Simulation summary

P-4m2 AlInAs2(001) [zincblende (100)] grown on I-42d CdGeAs2(100), fit 4
functional: r2SCAN+rVV10 with HSE06 band edges
remark: not checked against measurements
VBO (film − the substrate): -0.27 eV

Ti(0001) on top of orthorhombic perovskite-structured LaScO3(010)
functional: r2SCAN+rVV10
remark: this method failed a lab check: a work of adhesion's change between two substrates
work of separation W_sep: 2.11 J m-2
work of adhesion (capped at twice the metal surface energy): 2.11 J m-2
contact angle: 97 degrees